Computed values

With PBE+D3(BJ), we obtain for the platinum nickel telluride PtNiTe$_{2}$ (#160) a unit cell dimension a of 3.879 angstrom, a c of 18.94 angstrom, a calculated density of 10.28 g/cm^3 and an avg. NN distance r$_{NN}$ of 2.539 angstrom.
With DFT-PBEsol, we obtain for ordered Sn$_{0.1}$Ge$_{0.9}$ (#44) (uniaxially strained by +0.75% along [100]) an average volume per atom of 24.1 Å^3/atom.
Calculations on Sn2Si3Ge5 (R3m) with DFT-r2SCAN (remark: doubtful: it includes the strain energy of another functional's geometry) yield a formation enthalpy of 0.08 eV/atom.
With DFT-PBE, we obtain for silver(I) phosphate (#15) a computed E$_{g}$^dir of 0.926 eV.